DFT results

1. Sc2Rh5P2 (001) in P4/mmm, terminated by Sc over P: r²SCAN work function Φ 2.77 eV
2. Al2O3 (aluminium oxide) in Pna21, vacancy on the O sublattice (VO), Wyckoff site 4a, x = 0.02, y = 0.17, z = 0.14: r2SCAN with HSE06 band edges charge-state transition level (+2/+1) referenced to the VBM 3.06 eV, charge-state transition level (+2/+1) under the CBM 3.93 eV, charge-state transition level (+1/0) referenced to the VBM 3.39 eV, charge-state transition level (+1/0) under the CBM 3.61 eV, charge-state transition level (0/−1) referenced to the VBM 6.59 eV, charge-state transition level (0/−1) under the CBM 0.41 eV
3. CsPrS2 in R-3m: r2SCAN+rVV10 with HSE06 band edges Fermi-level limit for hole doping measured upward from the top of the valence band 0.10 eV, E_C − E_F at the n-type dopability limit -0.86 eV
4. ZnO0.033S0.967 in P63mc, random substitutional alloy: r²SCAN ΔE_f -0.99 eV/atom
5. La14MgIn in P4/mmm: r²SCAN magnetic moment per atom 0.00 μB/atom
6. NH4Sn(SO4)F (010) in P21/c, terminated by H over N, from the bulk band edges: r2SCAN+rVV10 electron affinity 1.12 eV
7. TaNb2Ir (101) in P42/mmc, terminated by a half-occupied layer of Nb over TaNb: r²SCAN E_surf 3.07 J/m2
8. CuAu-I ordered InGaAs2 in P-4m2, complex of S on the As site and a vacancy on the In sublattice (SAs–VIn), alloy with ordered site occupancy: r²SCAN lowest total energy found for defects 4.8 Å apart minus that of the nearest pair in the -2 charge state 0.45 eV, lowest total energy found for defects 4.91 Å apart minus that of the nearest pair in the -2 charge state 0.48 eV
9. Sc6WO12 in R-3, vacancy on the O sublattice (VO), 18f (0.02, 0.22, 0.39): r2SCAN with HSE06 band edges (remark: further charges may be stable) luminescence band width at 300 K for capture of a hole by the defect with charge +1 0.65 eV
10. AgBi3O2(PO4)2 in P1, Ag on Bi's site, site 1a at 0.18 0.59 0.07, in equilibrium with the phases into which the crystal would decompose: r2SCAN with HSE06 band edges (remark: further charges may be stable) charge-state -2 formation energy (E_F at the VB maximum) 3.50 eV
11. Li2HPO3·H2O in P21/c, F on O's site, site 4e at 0.26 0.14 0.25, in equilibrium with the phases into which the crystal would decompose: r2SCAN+rVV10 with HSE06 band edges charge-state +1 formation energy (E_F at the VB maximum) -2.70 eV, charge-state -1 formation energy (E_F at the VB maximum) 4.93 eV
12. GaP (gallium monophosphide), complex of Te on the P site and an interstitial H atom (Te_P–H_i): r²SCAN binding energy for Te_P^+1 + H_i^-1 ⇌ (Te_P–H_i)^0 (positive means attraction) 0.89 eV